Simulation summary

Within RPBE on r2SCAN geometries, a gold atom occupying a nitrogen lattice site in Nb2N (space group P-31m, trigonal) (most stable of the symmetry-inequivalent sites) (remark: not checked against measurements) is found to have a heat of solution of gold (references: bulk Au, N2) of 7.39 eV.
a ferromagnetic Ni(100) slab with one Nb-for-Ni substitution 3.4 Å below the surface was studied in rev-vdW-DF2 (remark: this method missed its lab check on pure metals), where its incorporation energy of Nb in place of Ni with respect to crystalline Nb and ferromagnetic crystalline Ni equals -0.77 eV and its solute segregation energy (zero at the corresponding site 5.2 Å deep, negative where this site is more stable) equals 0.01 eV.
An O atom (bonded to 3 In and 1 Zn; 3.59 Å from the defect) at an O vacancy holding one H (charge -1; as H on metal; the missing O was bonded to 1 In, 2 Ga and 1 Zn; nearest metals Ga at 1.8 Å, In at 1.9 Å, Ga at 2.3 Å, Zn at 2.3 Å and Ga at 3.5 Å) in amorphous In-Ga-Zn oxide (In:Ga:Zn = 3:2:1) was studied in r²SCAN (remark: not checked against measurements; a learned potential made the glass; metals trap two of the electrons, and in HSE06 such forms are almost never as stable as charge +1; without the cell's charged background, about 0.2 eV higher per unit of positive charge; with the core hole its sign may differ), where its initial-state ΔBE(O 1s) vs. the O mean in the defect-free film equals 0.25 eV and its initial-state chemical shift of the O 1s XPS binding energy from the same atom's defect-free value equals 0.00 eV.
layered hexagonal (held flat) AlN with Li on 12.5% of the cation sites and Hf on 25% of the cation sites (stress-free, one quasi-random Al30Hf12Li6N48 cell) was studied in HSE06 on r2SCAN+rVV10 geometries (remark: not checked against measurements), where its total energy difference with respect to the wurtzite phase equals 30.3 meV per formula unit.
The band of the symmetric W-C stretch of C bonded to O and W (one mode per cell) at the reacting site before the step W(CO)5* → W(CO)4* + CO* (earlier: W(CO)6 dissociates at its bond to CO) on bare Ru(0001) (1.0 nm² cell) was studied in PBEsol, where its ⟨d⟩ of the stretching bonds equals 2.019 Å.
Within HSE06, a gold atom occupying a silicon lattice site in 3C-SiC (3C polytype, charge -1, spin 1, about C3v symmetry, nucleus: Si with 4 C at 1.83 to 1.89 Å, 3.16 Å from the atom with the most spin, mean of 3 alike) (remark: the ground state is unsure) is found to have a ∫(ρ↑ − ρ↓) dV over the atom's Voronoi cell of 0.002 electrons, a s-orbital spin population in the atom's PAW sphere of -0.002 electrons, a p-orbital spin population in the atom's PAW sphere of -0.004 electrons and an integrated d spin density inside the atomic PAW sphere of 0.006 electrons.
A lanthanum–zirconium defect pair (La_Al–Zr_Al) in sapphire (Al2O3) (charge 0, spin 1/2, about C3 symmetry, nucleus: Zr with 6 O at 2.08 to 2.13 Å, part of the defect and with the most spin) was studied in r2SCAN on HSE06 geometries (remark: hardly checked against measurements for such a metal; much of the isotropic part may be the PAW potential's error; the isotropic part is numerically unsure by about 3 MHz; the orbital term is left out, and may be large; the isotropic part lacks core polarization; in a test radical the isotropic part was over 25% off the all-electron value), where its isotropic ⁹¹Zr HFCC equals 59.8 MHz.
The reaction HCl(g) → HCl(surface, split or whole) on Ge(100)-(2×1), with one H on each dimer atom, after adsorbing 4.7 HCl per nm² (1.28 nm² cell) was studied in rev-vdW-DF2//r2SCAN+rVV10 (remark: r2SCAN+rVV10 missed its lab check on metals; a rebuilt layer, which a real surface needn't reach), where its average ΔE of reaction over the coverage range from zero to the present coverage equals -0.42 eV and its mean differential reaction energy over the coverage step from 3.1 per nm² to this coverage equals -0.40 eV.
A scandium–nitrogen defect pair (Sc_Ga–N_i) in GaN (μ_tot(q = +2) = 1 μB, μ_tot(q = +1) = 2 μB) was studied in DD-r2SCAN (remark: from an extrapolated curve; such values missed their lab check), where its lattice relaxation energy in charge state +2, starting from the relaxed structure of charge state +1 equals 1.09 eV and its S_HR in charge state +2, from the geometry of charge state +1 equals 24.
the reaction Cu(hfac)2* + H* → Cu(hfac)* + Hhfac* on Al/Cu-terminated θ-CuAl2(101) (Hhfac: hexafluoroacetylacetone (enol), hfac: hexafluoroacetylacetonate) was studied in harmonic transition-state theory on optB88-vdW//rev-vdW-DF2 (remark: the same calculation in rev-vdW-DF2 missed its lab check on barriers; a bond is so stretched that an adsorbate may be little more than its pieces; the barrier may be far too high, as the path may not begin at the reactant's lowest pose; only an estimate, as no saddle converged), where its log10 of the forward reaction rate per site in s⁻¹ at unit coverages and 200 °C equals -0.9, its log10 of the forward reaction rate per site in s⁻¹ at unit coverages and 300 °C equals 1.7 and its log10 of the forward reaction rate per site in s⁻¹ at unit coverages and 400 °C equals 3.5.
An H atom (of a hydroxyl; nearest O at 0.975 and 2.60 Å; its O has In at 2.22 Å (which has 5 O), In at 2.30 Å (5 O), In at 2.44 Å (6 O); H at 1.70 Å) at two interstitial H from a split H2 (charge 0; as one H on metal and a hydroxyl; the metals nearest to either H are Zn at 1.7 Å, In at 2.1 Å, In at 2.6 Å, In at 2.8 Å and In at 2.9 Å) in amorphous In-Zn oxide (In:Zn = 2:1) was studied in HSE06 on r2SCAN geometries (remark: such values missed their lab check, which had only other elements; a learned potential made the glass), where its ²H quadrupole coupling C_Q (eQV_zz/h) equals 0.272 MHz and its asymmetry parameter of the nuclear quadrupole interaction equals 0.01.
Within rev-vdW-DF2, the band of the antisymmetric N-H stretch of weakly hydrogen-bonded NH2 bonded to Si (one mode per cell) at the reacting site before the step N-H* + SiHCl3 → N-SiHCl2* + HCl on β-Si3N4(0001) with 6.0 NH2 and 6.0 NH per nm² (1.5 nm² cell) (remark: not checked against measurements) is found to have an integrated IR absorption intensity per cell, polarised along the surface normal of 3.7 km/mol.
Mg on Ga's site next to Si on Ga's site in beta-Ga2O3 (space group C2/m) (charge 0, at a 6-fold site of Ga and a 4-fold site of Ga, C1 symmetry, local vibrational mode: the 3rd highest of 4, mainly a stretch of O-Si) was studied in r²SCAN, where its squared amplitude of the normalised mass-weighted eigenvector on one O atom at a distance of 1.65 Å from the defect Si equals 0.48, its kinetic energy distribution (KED) fraction for the Si atom in the defect equals 0.28, its squared amplitude of the normalised mass-weighted eigenvector on one O atom at a distance of 1.63 Å from the defect Si equals 0.08 and its squared amplitude of the normalised mass-weighted eigenvector on one O atom at a distance of 1.66 Å from the defect Si equals 0.03.
Within HSE06, oxygen-vacancy–hydrogen complex near the interface of an amorphous Hf0.5Zr0.5O2 film on amorphous SiO2 (in the amorphous Hf0.5Zr0.5O2, 0.3 Å away from interface 1) (remark: one site in one model; the passivant doesn't stay bonded at the defect) is found to have a total spin moment in charge state +3 of 0.00 μ_B, a minimum bond length at the H atom (H–O bond), charge state +3 of 0.976 Å and a q_IAO(H), charge state +3 of 0.39 e.
Within RPBE on rescaled r2SCAN geometries, an isolated [100] wire in vacuum, 0.42 nm in diameter, of AlNb3 (space group Pm-3n, cubic) (4-atom AlNb3 repeat unit, axial transport at 300 K) (remark: not checked against measurements) is found to have a ballistic Landauer conductance at μ − E_F = -0.2 eV of 0.969 G₀, a ballistic Landauer conductance at μ − E_F = -0.1 eV of 0.0382 G₀, a ballistic Landauer conductance at μ − E_F = +0.1 eV of 0.0407 G₀ and a ballistic Landauer conductance at μ − E_F = +0.2 eV of 0.983 G₀.
the gas-phase ion-pair formation e⁻ + ZnCl(NMe2) → ZnCl⁻ + NMe2⁺ (rearranged) + e⁻ was studied in ωB97M-V//ωB97X-D3(BJ) (remark: not checked against measurements), where its E_th (thermochemical, 0 K) equals 6.42 eV.